Within rev-vdW-DF2, the reaction Rh(C2H4)2(Cp)* → Rh(C2H4)(Cp)* + C2H4* on Rh(111) (remark: a lower path, on which other bonds change too, may exist) is found to have a d_TS(Rh-C), breaking bond of 2.64 Å, an absolute value of the transition-state imaginary frequency, frozen slab of 42 cm⁻¹, a Bader charge on the adsorbate in the transition state (net) of 0.09 e and a change in forward activation energy on including zero-point energy of -0.08 eV.